A Cd dopant on a Ga site in zincblende GaAs [F4̄3m, #216] (charge state -1) was studied in DFT-PBEsol, where its on-site force constant of Cd (in any direction) equals 7.4 eV/Å².